Computed values

Compound	Case	Functional	Remark	ΔBE(O 1s) relative to the O mean in the defect-free film [eV]
glassy InGaZnO4	O atom (of a hydroxyl; neighbours Zn at 2.09 Å (which has 5 O), In at 2.18 Å (6 O), Zn at 2.28 Å (4 O); H at 0.972 Å; 0.97 Å from the defect) at interstitial H (charge -1; as a hydroxyl; nearest metals Zn at 2.6 Å, Zn at 2.7 Å, In at 2.7 Å, Ga at 3.1 Å and Ga at 3.3 Å)	r²SCAN ΔSCF	a learned potential made the glass; metals trap two of the electrons, and in HSE06 such forms are almost never as stable as charge +1; includes a lasting rearrangement of the glass; without the cell's charged background, about 0.2 eV higher per unit of positive charge	1.52